DFT results

| Formula | Space group | Case | Functional | E_surf [J/m2] |
|---|---|---|---|---|
| orthorhombic Ce2Si7(110) surface | Cmmm, no. 65 | thickness t = 11.4 Å | r²SCAN | 1.05 |